Calculated properties

crystal & symmetry & system & functional & remark & result \\
\hline
HfWSe$_2$Te$_2$ & - & two-dimensional crystal & PBE & doubtful: it includes the strain energy of another functional's geometry & formation energy from the elements -0.5 eV per atom \\
zinc-blende gallium(III) arsenide & - & (001) biaxial strain, ε = -1.5% & bond-order (force field) & - & lowest optical-branch frequency at the BZ center (negative for an imaginary mode) 310.1 1/cm \\
HfTaNi6 & P-6m2 & - & MACE-MPA-0 (machine-learned potential) & - & formation energy from the elements -0.4 eV per atom \\
TaW$_2$Mo & Pmmm & - & PET-MAD-S 1.6 (machine-learned potential) & without LO-TO splitting & highest phonon wavenumber at q = 0 (without LO–TO splitting) 223 1/cm \\
GeSiO4 & P-3m1 & - & PBE & doubtful & cell parameter a 5.438 Å; c-axis lattice parameter 8.989 Å; mean nearest-neighbour distance 1.660 Å \\
TaCrCN & P3m1 & - & SevenNet-0 (machine-learned potential) & - & lowest optical-branch frequency at the BZ center (negative for an imaginary mode) -64.00 1/cm \\
GdCo$_3$B$_2$ & P6/mmm & -3% axial strain in the [0001] direction & PBEsol & - & mean lateral strain ε$_{lat}$ 1.006 % \\
KSbO3 & R-3 & - & PBE & - & calculated minimum direct energy gap 3.225 eV \\